Computed values

| compound | symmetry | system | theory | result | experiment |
|---|---|---|---|---|---|
| BiIn2O2F5 | #36 | - | r²SCAN+rVV10 | compression modulus 117 GPa | - |
| Mn2FeNiGe2 | #11 | - | DFT (r2SCAN) | magnetization M 1.46 μ_B/atom | - |
| Y3FeO6 | #36 | - | r²SCANh | cell volume per atom 13.2 A^3/atom | - |
| ScAu2Al | #225 | - | DFT (r2SCAN) | calculated density 11.01 g/cc; energy above the convex hull of competing phases 30 meV atom⁻¹; cohesive energy of the solid 4.35 eV per atom; D(EF) 0.44 per eV per atom | - |
| Mg3HgSn2Se8 | #12 | - | r²SCAN+rVV10 | cell volume per atom 24.1 A^3/atom | - |
| Y3SiTe6 | #12 | element: Te | r²SCAN+D4 | formation energy of a surface Te vacancy 2.33 eV | - |
| Ta2O5 | #12 | - | DFT (PBEsol) | calculated density 5.81 g/cc; energy above the convex hull of competing phases 61 meV atom⁻¹ | Ta2O5 (rhombic): density 8.2 g/cm³ |
| Hf2ZrO | #9 | - | DFT (r2SCAN) | compression modulus 152 GPa | - |
| Ga16Sn7GeO40(021) surface | #25 | - | DFT (r2SCAN) | surface energy per unit area 1.03 J/m² | - |
| Zn6In5GaAs6Te6 | P1 | - | r²SCAN+rVV10 | compression modulus 55 GPa | - |
| BaNiAs2O7 | #14 | - | r²SCAN+U | cell volume per atom 14.6 A^3/atom | - |
| Sr2LaCu2ZnSi3(001) surface | #63 | - | DFT-LDA | E_vac − EF 1.95 eV | - |
| NiCu2Au5(103) surface | #123 | - | DFT (r2SCAN) | surface energy per unit area 1.17 J/m² | - |
| δ-TiN | - | - | DFT (PBEsol) | modulus of rigidity 203 GPa; Young modulus 497 GPa | shear modulus 173 GPa (Brillouin scattering), Young's modulus 340 GPa |
| Cu2BeGeSe4 | I-4 | - | r²SCAN+rVV10 | calculated density 5.45 g/cc; energy above the convex hull of competing phases 7 meV atom⁻¹; cohesive energy of the solid 3.83 eV per atom | - |
| Ni2Cu2Zn3Ge | #224 | - | hybrid DFT (HSE06) | ΔEf -0.16 eV per atom | - |
| CoNi2Cu4 | #166 | - | DFT (r2SCAN) | ΔEf 0.01 eV per atom | - |
| Ba2MoO5 | #62 | - | DFT (r2SCAN) | compression modulus 85 GPa | - |
| RbMgSiTe3 | #12 | - | r²SCAN+rVV10 | cell volume per atom 34.2 A^3/atom | - |
| HgSc2F6 | #227 | H at an interstitial site (H(i)) | the study of a defect (r²SCAN+rVV10, against HSE06's band edges) | formation energy of the defect with the Fermi level at mid-gap, under growth conditions that favour it 1.81 eV | - |
| TaNbC | #62 | - | DFT (PBEsol) | cell volume per atom 13.7 A^3/atom | - |
| Hf19C11P5S4 | #156 | compare: mixture | BEEF-vdW against the same mixture relaxed again | formation energy from competing phases (BEEF-vdW) 45 meV atom⁻¹ | - |
| Ca3MgSnTe5 | R-3m | - | DFT (r2SCAN) | calculated density 4.78 g/cc; energy above the convex hull of competing phases 38 meV atom⁻¹; cohesive energy of the solid 3.64 eV per atom | - |
| AgZn3GaS5 | P1 | (012) surface | DFT (r2SCAN) | surface energy per unit area 0.46 J/m² | - |
| TlTcO4 | #88 | - | r²SCAN+rVV10 | modulus of rigidity 7 GPa; Young modulus 20 GPa | - |
| MgNi2O4(001) surface | #141 | - | DFT (r2SCAN) | E_vac − E_VBM 5.41 eV | - |
| Ge2SeS | #26 | - | DFT (r2SCAN) | modulus of rigidity 17 GPa; Young modulus 42 GPa | - |
| YCo2Si2 | #139 | - | DFT (r2SCAN) | modulus of rigidity 109 GPa; Young modulus 266 GPa | - |
| Zr2GeSiSe2 | P-4m2 | - | DFT (r2SCAN) | calculated density 6.44 g/cc; energy above the convex hull of competing phases 5 meV atom⁻¹; cohesive energy of the solid 5.35 eV per atom; D(EF) 0.10 per eV per atom | - |
| NbRh4Te | #139 | - | DFT (r2SCAN) | calculated density 9.71 g/cc; energy above the convex hull of competing phases -37 meV atom⁻¹; cohesive energy of the solid 5.63 eV per atom; D(EF) 0.54 per eV per atom | - |
| half-Heusler LiGaSn | F-43m | (110) surface | DFT (r2SCAN) | surface energy per unit area 0.58 J/m² | - |
| ScNi4Sb2 | #136 | - | DFT (PBEsol) | magnetization M 0.00 μ_B/atom | - |